## bare Ru(0001) vs. methylated a-SiO2 as a SiOCH model (2.8 nm⁻² Si-CH3, 1.4 nm⁻² OH), initial uptake of dicarbonyl(cyclopentadienyl)(ethyl)ruthenium after the inhibitor aniline (100 Pa; a full layer wherever it stays), under 10 Pa of precursor
transition-state theory on optB88-vdW//r²SCAN+rVV10 (no better than guessing on published processes) results
remark: r2SCAN+rVV10 missed its lab check on sticking probabilities; first steps on ideal surfaces, not a film's selectivity; one patch of a glass that a learned potential made; the slab may have a lower form; this approach missed its lab check on selectivity; uptake on Ru(0001) may be too high; uptake on SiOCH is rough
log10[uptake rate on Ru(0001) / uptake rate on SiOCH] at 150 °C: 11.5
log10[uptake rate on Ru(0001) / uptake rate on SiOCH] at 250 °C: 9.4
log10[uptake rate on Ru(0001) / uptake rate on SiOCH] at 350 °C: 8.1